Computed values

HgZn2S2Te (P3m1), Sb substituting for Te (next to 4 Zn), 1 in 8 by DFT-r2SCAN → computed occupied-unoccupied gap 0.000 eV
Mg2Pd3Sb (P-3m1), neutral Mg-on-Sb antisite, 36-atom cell by DFT-r2SCAN → density of states N(E) averaged over approximately EF ± 0.4 eV 0.340 states/eV per atom
O6 Sr1 Ta2 (#162), (11-20) surface plane, 5.3 Å film by DFT-HSE06 → ⟨dNN⟩ 1.936 angstrom, extent of the slab's atomic coordinates along the surface normal 4.333 angstrom, separation of the closest pair of atoms 1.787 angstrom
Ge3 Y5 (#69), As on the Ge site (9-fold site), 1 in 12 by PET-OMat-S (machine-learned potential) → ΔE_sub -0.83 eV